Calculated properties

According to PET-OMat-S (machine-learned potential), CoGe5Pd2Sb3 (space group P1) has a highest zone-centre vibration of the computed cell of 273.6 cm⁻¹.
At the PBEsol level, the (110) BaGaPd surface (space group P213) (slab thickness = 9.6 Å) shows a density of states within about 0.2 eV of the Fermi level of 0.645 states/eV per atom.
According to HSE06, Ge-site vanadium in GeO6Si2 (space group C2/c) (1 of 4 replaced) (remark: doubtful) has a calculated widest gap near the Fermi level of 3.095 eV.
At the rev-vdW-DF2 level, the (110) Ge2NbRu3 surface (space group P4/mmm) (slab thickness = 6.3 Å) shows a calculated band gap of 0.0 eV.
According to PBEsol, Si-site Mn (Mn(Si)) in FeSi-type ruthenium monosilicide (space group P213) (1 of 16 replaced) has a substitution energy of 1.9 eV.
At the HSEsol+SOC level, the (10-10) Al3RuTa2 surface (space group P63/mmc) (slab thickness = 13.3 Å) shows a calculated band gap of 0.0 eV.
According to PET-OMat-S (machine-learned potential), CCr2LaLuSi2 (space group Cmcm) has an energy of formation of -0.5 eV per atom.
At the r²SCAN+D3(BJ) level, IrN2SnSr5 (space group P4/mmm) (remark: not the ground state) shows a density of states within about 0.4 eV of the Fermi level of 0.287 states/eV per atom, a spin polarisation near the Fermi level of 0.37 % and a largest spin moment on one atom of 0.787 μB.
According to r²SCAN, a neutral Sr monovacancy (V(Sr)) in CaGaSiSr (space group Amm2) (28-atom simulation cell) has a mean outward shift of the defect site's first shell of neighbours of 0.014 Å and a largest shift of a host atom of 0.157 Å.
At the WC level, In substituting for Zn (next to 8 Ni) in ZrNi3Zn2 (space group P-3m1) (25% In) shows a density of states within about 0.4 eV of the Fermi level of 0.632 states/eV per atom.
At the r²SCAN+rVV10 level, an isolated sheet of I6Pb5S2 (space group C2/m) (1-layer-thick film) shows a mean distance to the nearest neighbour of 2.997 Å, a height between the outermost atoms of 5.393 Å, a lattice constant a of 4.462 Å and a lattice constant b of 31.23 Å.
According to r²SCAN, a neutral Se monovacancy (V(Se)) in Cu2Ga2SeTe3 (space group C2) (supercell size: 32 atoms, reference: pure elements) has a defect formation energy of 2.9 eV.